Simulation summary

Crystal  Space group  Theory  Remark  Heat of formation [eV/atom]  experiment
BaGa4Al3  P4/mmm  SG4  -  -0.22  -
Mg3NSb  Pm-3m  PET-MAD-S 1.6 (machine-learned potential)  -  -0.77  -
CsLiSnCl6  P312  MACE-MPA-0+D3(BJ) (machine-learned potential)  -  -1.64  -
V2Ag2C  R-3m  hybrid DFT (HSE06)  -  -0.22  -
RbAgTe  P4/nmm  hybrid DFT (HSE06)  -  -0.73  -
TlInS  Cmcm  r²SCAN+SOC  doubtful: it includes the strain energy of another functional's geometry  -0.41  -
Co2CuAl5  Pm  BEEF-vdW  -  -0.26  -
VRhGe  F-43m  DFT (r2SCAN)  -  -0.49  -
Hf4RuAlC2  P-6m2  hybrid DFT (HSE06)  -  -0.71  -
AuPd2Zn  P4/mmm  DFT (PBEsol)  -  -0.33  -
Hf3VP4  P3m1  RPA@r²SCAN  doubtful: it includes the strain energy of another functional's geometry  -1.16  -
Zr2TaIr  P4_2/mmc  PET-MAD-S 1.6 (machine-learned potential)  -  -0.45  -
MgCdSSe  P6_3mc  hybrid DFT (HSE06)  -  -1.13  -
Ga4AlP4As  Imm2  hybrid DFT (HSE06)  doubtful: it includes the strain energy of another functional's geometry  -0.54  -
Ir2PdLi3  Cmmm  MS0  -  0.02  -
Cu2Zn3  R-3m  hybrid DFT (HSE06)  -  -0.10  Cu2Zn3 (phase not stated): formation enthalpy -16 kcal/mol (298 K)
Ti2Ni2Pd  C2/m  AM05  doubtful: it includes the strain energy of another functional's geometry  -0.42  -
In2Te5  C2/m  MS0  doubtful: it includes the strain energy of another functional's geometry  -0.23  In2Te5 (phase not stated): formation enthalpy -175.3 kJ/mol (298.15 K)
PbGeAs2  I-42d  optB86b-vdW  -  0.11  -
Mg3Zn2Se5  R-3m  DFT (r2SCAN)  -  -1.07  -
MnPt2Ga  P4/mmm  DFT (r2SCAN)  not the ground state  -0.69  -
CdBeSSe  Cm  PBEsol+D3(BJ)  doubtful: it includes the strain energy of another functional's geometry  -0.65  -
TiPdPt  P6_3/mmc  OFR2  doubtful: it includes the strain energy of another functional's geometry  -0.79  -
KNbSe3  R-3  DFT (r2SCAN)  -  -1.06  -
WMoN  P4/nmm  r²SCAN+SOC  -  -0.16  -
ZnCd2S3  Cmc2_1  SG4  doubtful: it includes the strain energy of another functional's geometry  -0.62  -
WIr3  Pm-3m  revTPSS  doubtful: it includes the strain energy of another functional's geometry  -0.28  -
Zr3TiZn2N2  Pm  AM05  doubtful: it includes the strain energy of another functional's geometry  -1.13  -
LiTaNb2O8  Cm  r²SCAN+D3(BJ)-ATM  doubtful: it includes the strain energy of another functional's geometry  -2.85  -
TaAlW2  Fm-3m  DFT (LDA)  -  0.12  -
MgPt6Zn  Fm-3m  DFT (r2SCAN)  -  -0.49  -
Ga4AlSb5  I-4  DFT (LDA)  -  -0.12  -